DFT results

Q: What does HSE06 give for MgNb2Ni3 (space group P4/mmm, no. 123) (+1.6% biaxial (001) strain at constant perpendicular cell length)?
A: The lowest ω_opt(Γ) (< 0 if imaginary) is 89.88 cm⁻¹.

Q: What does PET-MAD-S 1.6 (machine-learned potential) give for Ag3Cu (space group I4/mmm, no. 139)?
A: The lowest ω_opt(Γ) (< 0 if imaginary) is 105.6 cm⁻¹.

Task: estimate the r²SCAN result for Ta4Nb3 (space group P6/mmm, no. 191) (-3.6% biaxial strain parallel to (0001)).
Answer: lowest ω_opt(Γ) (< 0 if imaginary) 94.13 cm⁻¹

Q: What does PET-OMat-S+D3(BJ) (machine-learned potential) give for BaZnAsI (space group R-3m, no. 166)?
A: The lowest ω_opt(Γ) (< 0 if imaginary) is 23.39 cm⁻¹.

Task: estimate the PBEsol result for BaSrCd4In2Ga2 (space group Amm2).
Answer: lowest ω_opt(Γ) (< 0 if imaginary) 40.15 cm⁻¹

Task: estimate the HSE06 result for Cr3Si-type Mo3Sn (-1% biaxial strain parallel to (001)).
Answer: lowest ω_opt(Γ) (< 0 if imaginary) 107.3 cm⁻¹

Q: What does PBEsol give for Zn2Al2O5 (space group Ima2, no. 46)?
A: The lowest ω_opt(Γ) (< 0 if imaginary) is -76.06 cm⁻¹, the average ε∞ is 3.997 and the n_avg (long-wavelength limit, mean over directions) is 1.999.

Task: estimate the r²SCAN result for AgMg2GaO4 (space group I-42m, no. 121).
Answer: lowest ω_opt(Γ) (< 0 if imaginary) 88.45 cm⁻¹

Q: What does LDA give for Ca2CuO2F2 (space group I4/mmm, no. 139)?
A: The lowest ω_opt(Γ) (< 0 if imaginary) is -112.5 cm⁻¹.

Task: estimate the r²SCAN result for PbTiO3 (space group P21/m) (+3% biaxial strain in the (100) plane).
Answer: lowest ω_opt(Γ) (< 0 if imaginary) 42.03 cm⁻¹, average ε∞ 4.861 and n_avg (long-wavelength limit, mean over directions) 2.205
Experiment gives unstrained PbTiO3 (P4mm) an electronic permittivity of 7 (300 K). Experiment gives unstrained PbTiO3 (tetragonal, P4mm) a refractive index of 2.75 (at 589 nm).

Task: estimate the PBEsol result for Fr2WOCl5 (space group I4mm, no. 107) (at 2 gigapascals).
Answer: lowest ω_opt(Γ) (< 0 if imaginary) 35.62 cm⁻¹

Q: What does SevenNet-l3i5 (machine-learned potential) give for Ti2AgNiAl2 (space group P-6m2, no. 187)?
A: The lowest ω_opt(Γ) (< 0 if imaginary) is 79.63 cm⁻¹.

Task: estimate the r²SCAN result for L10 CoPt (under uniaxial strain of -2% in the [001] direction).
Answer: lowest ω_opt(Γ) (< 0 if imaginary) 162.8 cm⁻¹

Task: estimate the r²SCAN result for AuAlTe2 (space group I-42d, no. 122) (keeping the AuGaTe2 lattice).
Answer: lowest ω_opt(Γ) (< 0 if imaginary) 19.46 cm⁻¹

Task: estimate the MACE-MPA-0 (machine-learned potential) result for Cd5SSeTe3 (space group R3m, no. 160).
Answer: lowest ω_opt(Γ) (< 0 if imaginary) 20.63 cm⁻¹

Task: estimate the PET-OMat-S (machine-learned potential) result for MgPb5SSe5 (space group P2/m, no. 10) (+4.5% biaxial (001) strain at constant perpendicular cell length).
Answer: lowest ω_opt(Γ) (< 0 if imaginary) -65.65 cm⁻¹